Simulation summary

| Crystal | Space group | Case | observed | Functional | Remark | Result |
|---|---|---|---|---|---|---|
| rutile HfO<sub>2</sub> | - | neutral oxygen self-interstitial (O<sub>i</sub>), supercell of 24 atoms | undoped HfO2 (phase not stated): band gap 5.68 eV | HSE06 | - | calculated widest gap near the Fermi level 5.840 eV; calculated gap between filled and empty levels 5.840 eV |
| Co<sub>3</sub>Pd<sub>2</sub>Pt | P3m1, trigonal | - | - | PBEsol | - | elastic constant C13 136.1 GPa; elastic constant C33 397.9 GPa; elastic constant C44 84.89 GPa; largest spin moment on one atom 1.960 μB; Poisson's ratio (Hill average) 0.303 |
| Au<sub>5</sub>Cu<sub>8</sub>Pd | Cmmm, orthorhombic | - | - | r2SCAN | - | density of states within about 0.4 eV of the Fermi level 0.278 states/eV per atom |
| In4BiTe2 | I41/amd | Sb substituting for Bi, 1 in 4 | - | r2SCAN | - | substitution energy -0.07 eV |
| F<sub>6</sub>Fr<sub>2</sub>GaRb | Fm-3m, cubic | germanium incorporated on the gallium sublattice (Ge<sub>Ga</sub>), 1 in every 4 substituted | - | HSE06 | - | lattice constant a 9.367 Å; mean distance from the doped site to its 6 nearest neighbours 1.994 Å; change in volume per atom 1.415 % |
| ordered Sn<sub>0.2</sub>Si<sub>0.8</sub> | Imm2, orthorhombic | lead incorporated on the tin sublattice (Pb<sub>Sn</sub>), 1 in every 10 substituted | - | r2SCAN | - | substitution energy 0.63 eV |
| stannite Cu<sub>2</sub>GeHgS<sub>4</sub> | - | tantalum incorporated on the germanium sublattice (Ta<sub>Ge</sub>), 1 in every 4 substituted | - | PBEsol | doubtful | net spin moment of the cell 0.333 μB; largest spin moment on one atom 0.137 μB |
| BaMg<sub>2</sub>Si<sub>2</sub> | I4/mmm, tetragonal | (100) slab, 9.2-Å-thick slab | - | MVS | - | density of states within about 0.2 eV of the Fermi level 0.276 states/eV per atom |
| BaPt2CuAu2 | Cccm | - | - | r2SCAN | - | mean distance from Cu to its 8 nearest neighbours 2.740 Å |
| Al<sub>2</sub>AsGaP<sub>2</sub> | Imm2, orthorhombic | (010) slab, 5.9-Å-thick slab | - | r2SCAN | - | ionization potential 5.68 eV |
| FeNi<sub>4</sub>Pd | C2/m, monoclinic | - | - | PBEsol | - | formation energy -0.03 eV per atom |
| Pt<sub>2</sub>SnU | P6<sub>3</sub>/mmc, hexagonal | (11-20) slab, 10.3-Å-thick slab | - | PBEsol | - | net magnetic moment 0.42 μB per atom |